transition-state theory on ωB97M-V//r2SCAN+rVV10 gives the etch step (*CH2)2(*O)SiF + H(g) → (*CH2)(*O)SiHF + *CH2• (H• breaking the Si-C back bond, from the Si side; CH2 in place of two of the site's O neighbours) on hydroxylated α-cristobalite SiO<sub>2</sub>(101) with 4.9 single silanols per nm² (1.63 nm² surface cell) (remark: r2SCAN+rVV10 missed its lab check on barriers; semilocal DFT tends to lower or remove radicals' barriers) a log10 of the reaction rate per free site (s⁻¹) from the gas at 1 Torr and 25 °C of -11.6, a log10 of the reaction rate per free site (s⁻¹) from the gas at 1 Torr and 250 °C of -4.7 and a log10 of the reaction rate per free site (s⁻¹) from the gas at 1 Torr and 600 °C of -1.0.

r2SCAN on r2SCAN+rVV10 geometries gives a free-standing (100) film of 6 cation layers cut from rutile (P42/mnm) TiO2 (2×2 cell, with 1 H2O taken up on each face per 54 Å² cell) (remark: not checked against measurements; these methods wrongly put other TiO2 phases below rutile) an E − E(bulk P42/mnm rutile + free H<sub>2</sub>O) at 0 K of 162.7 meV per cation.

ωB97M-V//r2SCAN+rVV10 gives Al(NMe2)3 adsorbed on bare monoclinic HfO2(-111) (adsorbed without dissociation, 0.76/nm²) (remark: not checked against measurements; counts from the monomer, though the vapour can be largely dimers) a ΔE<sub>ads</sub> (negative means binding) of -4.43 eV.

r2SCAN + Boltzmann transport with a constant relaxation time gives Ni<sub>4</sub>LaB (space group P6/mmm, no. 191) (relaxed using the r2SCAN functional) (remark: this method missed its lab check on Hall coefficients for a constant mean free path; so anisotropic that a polycrystal's value can lie far from the mean) an ordinary R<sub>H</sub> (B ∥ a, B → 0, 295 K) of 2.55 ×10⁻¹⁰ m³/C, an ordinary weak-field Hall coefficient at 295 K with the field along the c axis (negative for electron-like carriers) of 8.30 ×10⁻¹⁰ m³/C and an ordinary R<sub>H</sub> at 295 K (low-field limit, directional average, negative if electron-like) of 4.46 ×10⁻¹⁰ m³/C.

RPBE//rev-vdW-DF2 predicts that surface-bound Al(N(CH<sub>3</sub>)<sub>2</sub>)2 on RhAl (110), Al/Rh-terminated (remark: the same calculation in rev-vdW-DF2 missed its lab check) has a ΔE<sub>form</sub> (ref. Al(s), CH<sub>4</sub>(g), NH<sub>3</sub>(g), H<sub>2</sub>(g)) of 3.12 eV.

PBE0-D3(BJ)//ωB97M-V gives the gas-phase reaction MoHI3 → MoI2 + HI (remark: not checked against measurements; the products need a change of spin) a Δ‡H at 298 K (one step) of 235.9 kJ/mol.

DFT (r2SCAN) gives polar orthorhombic (Pca21) ZrO<sub>2</sub> (biaxially strained (+3%) (101) film, monodomain state, direction 1 the long axis and direction 3 the polar axis, with P measured from fluorite) (remark: not checked against measurements) a stiffness tensor element c<sub>11</sub> of 120 GPa, a stiffness tensor element c<sub>22</sub> of 305 GPa, a stiffness tensor element c<sub>33</sub> of 333 GPa, a stiffness tensor element c<sub>23</sub> of 63 GPa, a stiffness tensor element c<sub>13</sub> of -1 GPa and a stiffness tensor element c<sub>12</sub> of -25 GPa.

r2SCAN-D4//ωB97X-D3(BJ) gives gaseous ZrH⁻ (triplet, anion of: zirconium monohydride) (remark: the singlet is spin-contaminated, so the true gap is probably about twice this) a relative electronic energy of the singlet (triplet = 0) of 0.27 eV.

PBE0-D3(BJ)//ωB97M-V predicts that the gas-phase reaction CH3F → CHF + H2 (remark: the same calculation in ωB97M-V missed its lab check on main-group barriers) has a one-step enthalpy of activation, 298 K of 406.0 kJ/mol.

r2SCAN+rVV10 gives TaCl<sub>5</sub> on θ-TaN(0001) with a full NH layer in place of the next N layer (adsorbed without dissociation, 1.12/nm²) (remark: not checked against measurements; an idealized termination) a ΔE<sub>ads</sub> (negative means binding) of -0.84 eV.

DFT (r2SCAN) gives Ca and Ta co-doped wurtzite AlN (4.17% and 2.08% of cation sites, respectively) (stress-free, Al<sub>45</sub>Ca<sub>2</sub>TaN<sub>48</sub> SQS supercell, one configuration) (remark: the same calculation in r2SCAN+rVV10 missed its lab check) an ε<sub>∞</sub>,⊥ of 4.34 and an electronic dielectric constant along [0001] of 4.55.

B2GP-PLYP-D3(BJ)//ωB97X-D3(BJ) gives the gas-phase ion-pair formation e⁻ + SiMe3Cl → SiMe3⁺ + Cl⁻ + e⁻ (remark: not checked against measurements) an E<sub>th</sub> (thermochemical, 0 K) of 7.65 eV.

ωB97M(2)//PBE0-D3(BJ) gives the gas-phase reaction SnCl3(NH2) → SnCl3 + NH2 (remark: not checked against measurements) a bond dissociation energy at 298 K (as an enthalpy) of 307.9 kJ/mol.

ωB97M-V//ωB97X-D3(BJ) predicts that gaseous MoSCl2⁻ (anion of: dichlorosulfidomolybdenum) has a spin degeneracy of the electronic ground state of 4.

HSE06 ΔSCF on r2SCAN geometries gives the C<sub>S</sub>–C<sub>S</sub> pair in tungstenite (WS<sub>2</sub>) (space group P6<sub>3</sub>/mmc, no. 194) (2H polytype, at the measured lattice, charge -2, atom: W with 2 C at 2.03 Å and 4 S at 2.39 Å, 2.0 Å from the defect) (remark: such values missed their lab check, which had only other elements) a W 4f XPS chemical shift relative to the defect-free host of -1.38 eV.

rev-vdW-DF2//r2SCAN+rVV10 predicts that the reaction HF(g) → HF(surface, split or whole) on fluorinated rutile SnO2(110), with 4.7 terminal F and 4.7 bridging F per nm², after adsorbing 4.7 HF per nm² (1.29 nm² cell) (remark: not checked against measurements; a rebuilt layer, which a real surface needn't reach; sensitive to the slab's thickness) has an average reaction energy from zero to this coverage of -0.47 eV and a ΔE<sub>r</sub> averaged over the coverage interval starting at 3.1 nm⁻² and ending at this coverage of -0.45 eV.

DFT (r2SCAN) predicts that Ni<sub>Sc</sub> in Al<sub>7</sub>ScN<sub>8</sub> (space group Cm, no. 8) (chemically ordered alloy) has a number of unpaired electrons in the +2 charge state of 1, a number of unpaired electrons in the +1 charge state of 2, a number of unpaired electrons in the 0 charge state of 3, a number of unpaired electrons in the -1 charge state of 2, a number of unpaired electrons in the -2 charge state of 1 and a Ni site-projected magnetic moment inside the PAW augmentation sphere, defect charge +2 of 0.66 μB.

DFT (PBEsol) gives a free-standing (111) nanofilm (thickness 0.41 nm) of AlCo (space group Pm-3m, no. 221) (5 atomic layers, symmetric Al termination) (remark: not checked against measurements) an energy per atom relative to the bulk crystal at 0 K (excess atoms referenced to Al metal) of 0.721 eV per atom and a surface energy per nominal area at 0 K (excess atoms referenced to Al metal) of 2.09 J/m2.

r2SCAN-D4/SMD//B3LYP-D4 with 12 explicit outer waters gives the aqueous-phase ligand substitution [Co(H<sub>2</sub>O)<sub>6</sub>]²⁺ + C<sub>6</sub>H<sub>5</sub>O<sub>3</sub>⁻ → [Co(C<sub>6</sub>H<sub>5</sub>O<sub>3</sub>)(H<sub>2</sub>O)<sub>4</sub>]⁺ + 2 H<sub>2</sub>O (ligand, in any protonation state: maltolate) (remark: the same calculation in ωB97M-V/SMD missed its lab check; the method's mean absolute error on like measurements is 1.9 log units) a lg K for complex formation at 25 °C of 9.2.

dielectric-dependent range-separated hybrid r2SCAN predicts that substrate-free 1L 2H-MoTe<sub>2</sub> with one In adatom (remark: a charge is only barely stable) has a stable charge state at midgap Fermi level of 1 e, a most positive stable charge state of 1 e and a lower limit of the stable charge-state range of -1 e.

DFT (PBEsol) predicts that antisite disorder in Al3Zr (space group I4/mmm) (D023 structure, long-range order parameter 0.49, where 1 is ordered and 0 random) (remark: a cell changed shape, which a film might not allow) has a shortest Zr–Zr distance of 2.84 Å, a shortest Zr–Al distance of 2.68 Å and a shortest Al–Al distance of 2.58 Å.

scalar-relativistic r2SCAN predicts that an isolated neutral O–Cd atom pair (lowest of the calculated electronic states) has a HOMO energy at 1.1 Å of -6.60 eV, a HOMO energy at 1.2 Å of -6.75 eV, a HOMO energy at 1.3 Å of -6.88 eV, a HOMO energy at 1.4 Å of -6.69 eV, a HOMO energy at 1.5 Å of -6.44 eV and a HOMO energy at 1.6 Å of -6.19 eV.

PBE0-D3(BJ) on r2SCAN+rVV10 geometries predicts that the reaction Si-N + H2 → Si-H + H-N of one molecule with one Si-N bond in Si<sub>40</sub>O<sub>40</sub>N<sub>18</sub>C<sub>10</sub>H<sub>14</sub> model of amorphous SiOCN with 11 at.% hydrogen (attack on one representative Si center with 1 O, 2 N and 1 C neighbors, breaking its 1.77 Å bond to the N that bridges 3 Si at 107° and 122° to that bond) (remark: the glass is a bond-switching model; the attacked bond doesn't fully break) has a calculated Γ-point band gap of the cell at the transition state of 6.20 eV and a calculated supercell band gap at Γ in the product state of 6.01 eV.

PW6B95-D3(BJ)//ωB97X-D3(BJ) predicts that the gas-phase proton-transfer reaction NbBr<sub>5</sub> + HCOOH → Nb(HCOO)Br<sub>4</sub> + HBr (remark: the same calculation in ωB97M-V missed its lab check on transition metals' reaction enthalpies) has a reaction enthalpy ΔH<sub>r</sub> (298 K) of -5.0 kJ/mol.

HSE06-D3(BJ)//r2SCAN+rVV10 gives the reaction N-MoF5* + N2H4 → N-MoF4(NHNH2)* + HF (co-reactant's ligand exchange; following N-H* + MoF6 → N-MoF5* + HF; the grafted Mo is bonded to one N of the surface; one surface proton has also moved) on β-Si<sub>3</sub>N<sub>4</sub>(0001) with 6.0 surface NH<sub>2</sub> and 6.0 surface NH species per square nanometre (1.50 nm² surface cell) (remark: r2SCAN+rVV10 missed its lab check on barriers; a higher saddle may lie on the way; the saddle covers only a later part of the step) an activation energy from the adsorbed state of 0.48 eV, an apparent activation energy (TS relative to the separated reactants) of -0.09 eV, an activation energy of the reverse reaction starting from the adsorbed products of 0.53 eV and an overall reaction barrier, maximum energy rise from any state to a subsequent state, including product desorption of 0.67 eV.

transition-state theory on HSE06-D3(BJ)//r2SCAN+rVV10 gives the reaction Ru(acac)2(CO)2 → Ru(acac)2(CO)* + CO (Ru(acac)2(CO)2 = bis(acetylacetonato)dicarbonylruthenium) on NH<sub>2</sub>/NH<sub>3</sub>-terminated AlN(0001), with NH<sub>2</sub> on 3/4 and NH<sub>3</sub> on 1/4 of the topmost Al atoms (1.00 nm² periodic slab, gas held at 10 Pa) (remark: r2SCAN+rVV10 missed its lab check on sticking probabilities; crowded by its periodic images; the polar slab has an unscreened field; with estimated vibrations) a log10 of the surface reaction rate constant relative to the adsorbed state, k in s⁻¹, T = 250 °C of -7.2.

scalar-relativistic r2SCAN gives an isolated neutral Kr–Tl atom pair (lowest-energy state found, ratio of the interatomic potential to the unscreened nuclear repulsion) (remark: not checked against measurements; lacks spin-orbit coupling, which matters here) a Coulomb screening function at an internuclear distance of 1.1 Å of 0.00445, a Coulomb screening function at an internuclear distance of 1.2 Å of 0.00322, a Coulomb screening function at an internuclear distance of 1.3 Å of 0.00237, a Coulomb screening function at an internuclear distance of 1.4 Å of 0.00175, a Coulomb screening function at an internuclear distance of 1.5 Å of 0.00131 and a Coulomb screening function at an internuclear distance of 1.6 Å of 0.000976.

ωB97X-D3(BJ) predicts that an intermediate of the gas-phase ligand exchange Rh(MeCp)(chd) + AlH3 → RhH(chd) + AlH2(MeCp) (singlet, with both the old and the new bonds; chd: 1,3-cyclohexadiene) has an Al–C separation for the bond created by the reaction of 2.03 Å and a MBO of the Al–C bond that forms in the reaction of 1.05.

DFT (r2SCAN) predicts that an O atom (bonded to 2 In and 2 Zn at 1.98 to 2.36 Å) in reduced-density amorphous InGaZnO<sub>4</sub> (ρ = 5.24 g cm⁻³) (quenched, defect-free, sample ID 3) (remark: such values missed their lab check; a learned potential made the glass; the sign means little, as η is near 1) has a ¹⁷O QCC (C_Q) of 2.41 MHz and an EFG asymmetry parameter η of 0.95.

PBE0-D3(BJ)//ωB97X-D3(BJ) predicts that the gas-phase abstraction Rh(MeCp)(chd) + H → Rh(cyclo[C(CH2)CHCHCHCH])(chd) + H2 (chd: 1,3-cyclohexadiene) (remark: the same calculation in ωB97M-V missed its lab check on transition metals' reaction enthalpies) has a reaction enthalpy ΔH<sub>r</sub> (298 K) of -47.7 kJ/mol.

HSE06 on r2SCAN geometries gives an In atom (bonded to 5 O; 3.69 Å from the defect) at interstitial H (charge +1; as a hydroxyl; nearest metals In at 2.6 Å, In at 2.6 Å, In at 3.0 Å, In at 3.1 Å and In at 3.2 Å) in amorphous oxide with a metal composition of In:Ga:Zn = 10:1:1 (remark: such values missed their lab check, which had only other elements; a learned potential made the glass; includes a lasting rearrangement of the glass) a ¹¹⁵In nuclear quadrupole coupling constant (C_Q) of 321 MHz.

r2SCAN+rVV10 predicts that polar orthorhombic Hf<sub>0.5</sub>Zr<sub>0.5</sub>O<sub>2</sub> (space group 29) with cation-site Sr at 3.12% and compensating O vacancies on 1.56% of the O sublattice ((001) film, +3% epitaxial strain, one Zr<sub>16</sub>Hf<sub>15</sub>SrO<sub>63</sub> SQS supercell) has a mean Born effective charge on Sr atoms of 2.61 e, a mean Born effective charge on Hf atoms of 5.22 e, a mean Born effective charge on Zr atoms of 5.29 e and a mean Born effective charge on O atoms of -2.63 e.